DFT results

formula  symmetry  system  theory  remark  surface formation energy [J/m²]
TaAu  P4/mmm  (110) surface, 12.2 Å film  DFT (r2SCAN)  -  2.08
Bi₂AcLi₂K(112̄0) surface  P3̄m1  9.8 Å film  hybrid DFT (HSE06)  -  0.56
Pb5STe4  R-3m  (11-20) surface, 9.0 Å film  vdW-DF3-opt1  doubtful: it includes the strain energy of another functional's geometry  0.42
Ag₅Pt₄(110) surface  I4/mmm  12.0 Å film  r²SCAN+SOC  doubtful: it includes the strain energy of another functional's geometry  1.74
CoCrB(110) surface  Fmmm  3.5 Å film  DFT (r2SCAN)  doubtful  2.66
Zr₂Sc₆O(100) surface  C2/m  5.8 Å film  DFT (LDA)  doubtful: it includes the strain energy of another functional's geometry  1.47
RuRb₂I₆(111) surface  Fm3̄m  6.4 Å film  WC  doubtful: it includes the strain energy of another functional's geometry  0.07
ZnTl₂SiTe₄(100) surface  I4̄2m  4.2 Å film  hybrid DFT (HSE06)  -  0.18
Ni₃Si₄(001) surface  C2/m  13.5 Å film  DFT-PBEsol  -  1.78
Na3Bi  P-3c1  (10-11) surface, 10.3 Å film  DFT (r2SCAN)  -  0.46
zirconium disulfide(100) surface  P2₁/m  14.4 Å film  HISS  doubtful: it includes the strain energy of another functional's geometry  0.22
AuIrHf₄(110) surface  P4/mmm  9.1 Å film  r²SCAN+D3(BJ)  doubtful: it includes the strain energy of another functional's geometry  2.26
NaAgN2O4  Fdd2  (100) surface, 3.8 Å film  DFT (r2SCAN)  doubtful: it includes the strain energy of another functional's geometry  0.16
aluminum arsenate(100) surface  P2₁  13.3 Å film  optPBE-vdW  doubtful: it includes the strain energy of another functional's geometry  1.79
Bi₂SnHg(112̄0) surface  R3̄m  8.8 Å film  DFT (r2SCAN)  -  0.35
RhV₄(001) surface  C2/m  10.5 Å film  hybrid DFT (HSE06)  doubtful: it includes the strain energy of another functional's geometry  3.05